{"formula": "dissociation of adsorbed MoOBr4 into adsorbed MoBr4 and O on Mo(321)", "xc": "r2SCAN+rVV10//rev-vdW-DF2", "remark": "this method puts whole depositions too far uphill", "reaction energy for separately adsorbed reactants and products [eV]": -1.77}